Calculated properties

Crystal  Case  Functional  Remark  Sole stable charge state within the Si$_{0.25}$Ge$_{0.75}$ band gap [e]
a Ge dangling bond (backed by two Si and one Ge) with added F near the interface of SiO2 on relaxed Si0.25Ge0.75(001)  1.4 Å into the Si0.25Ge0.75 from interface 1  hybrid DFT (HSE06)  one site in one model; shallow levels aren't counted; a lower structure may be missing  0.00